Calculated properties

formula & space group & case & method & ²⁷Al C$_{Q}$ [MHz] & spin density integrated over the atom's Voronoi cell [electrons] \\
\hline
wurtzite aluminum nitride & P6$_{3}$mc, No. 186 & Li$_{\mathrm{Al}}$-Ge$_{\mathrm{Al}}$, charge 0, spin 1/2, about Cs symmetry, nucleus: Al with 4 N at 1.89 to 1.90 Å, 2.82 Å from the atom with the most spin & DD-PBE0 on HSE06 geometries & 1.71 & -0.003 \\